Computed values

Sr₃Pb₂SnTe₆ [C2/m], (10-1) face
functional: r2SCAN
γ_surf: 0.25 J m-2

Zr₄W₃Re₅ [R-3m], (11-23) face
functional: PBEsol
γ_surf: 3.20 J m-2

Li₃AgZn₂In₂Al₂S₁₀ [P1], (011) face
functional: r2SCAN+rVV10
γ_surf: 0.69 J m-2

BeGeN2 [Pna21], (120) surface
functional: r2SCAN
γ_surf: 2.09 J m-2

Mg3ZnN2F2 [Imm2], (100) surface
functional: r2SCAN+rVV10
γ_surf: 0.90 J m-2

Ni₂AlSi [P2₁], (102) face, spin polarization neglected
functional: r2SCAN
γ_surf: 1.46 J m-2

Mg2CdAs2 [Ibca], (011) surface
functional: r2SCAN
γ_surf: 0.65 J m-2

Ag₃Sn₅P₆ [I-42m], (100) face
functional: r2SCAN
γ_surf: 0.71 J m-2

MgZn4O5 [Pna21], (010) surface
functional: r2SCAN
γ_surf: 1.18 J m-2

CaAl₃ [Cmcm], (100) face
functional: r2SCAN
γ_surf: 0.75 J m-2

Ca8Ga12O25(O2) [Cmm2], (010) surface
functional: r2SCAN
γ_surf: 1.21 J m-2

TiTaB₃ [Cmcm], (150) face
functional: r2SCAN
γ_surf: 3.56 J m-2

In₄SbAsP₂ [I-4], (100) face
functional: r2SCAN+rVV10
γ_surf: 0.92 J m-2

Ca₇Al₄Ge₆ [Cmmm], (151) face
functional: r2SCAN
γ_surf: 0.75 J m-2

Zn₄SnP₂S₃ [I-4m2], (118) face
functional: r2SCAN
γ_surf: 0.71 J m-2

Ir₂Sn₂Sb [P6₃/mmc], (10-10) face
functional: r2SCAN
γ_surf: 1.01 J m-2

PbICl [P4/nmm], (001) surface
functional: r2SCAN+rVV10
γ_surf: 0.24 J m-2

CuTiSe₂ [R3m], (10-17) face
functional: r2SCAN
γ_surf: 0.49 J m-2

Lu₁₂Zr₁₀O₃₄(BO₄)(PO₄) [Cm], (011) face
functional: r2SCAN
γ_surf: 1.03 J m-2

PbLa8Ta3O21 [C2/m], (111) surface
functional: r2SCAN
remark: perhaps lowered by a distortion
γ_surf: 0.96 J m-2

BeGa2SiN4 [I-42m], (110) surface
functional: r2SCAN
γ_surf: 2.27 J m-2

TiAuAl2 [P4/mmm], (101) surface
functional: r2SCAN
γ_surf: 1.77 J m-2

Ba₃SrO₄ [Pm-3m], (100) face
functional: r2SCAN
γ_surf: 0.41 J m-2

CaMo₃Se₄ [P-1], (100) face
functional: r2SCAN
γ_surf: 0.49 J m-2

Li16O7(O2) [I4/mmm], (213) surface
functional: r2SCAN
γ_surf: 0.69 J m-2

LiCu₂SbO₄ [C2/c], (22-3) face
functional: r2SCAN
γ_surf: 0.61 J m-2

PaNi₅ [P6/mmm], (11-21) face
functional: r2SCAN
γ_surf: 2.17 J m-2

LaCuSb₂ [P4/nmm], (112) face
functional: r2SCAN
γ_surf: 0.80 J m-2

LuHf₂Pt₃Sn₂Bi [C222₁], (011) face
functional: r2SCAN
γ_surf: 1.65 J m-2

Ca7Cu8NiO16 [Pmm2], (201) surface
functional: r2SCAN
remark: may be polar
γ_surf: 1.19 J m-2

Heusler Rh₂MnGe, (110) face
functional: r2SCAN
γ_surf: 1.54 J m-2

Ta₂RuOs [Fm-3m], (211) face
functional: r2SCAN+rVV10
γ_surf: 2.72 J m-2